According to DFT (PBEsol), the cesium cobalt sulfide CsCoS2 in No. 160 (remark: without LO-TO splitting) has a highest Γ-point phonon frequency of 342 cm-1.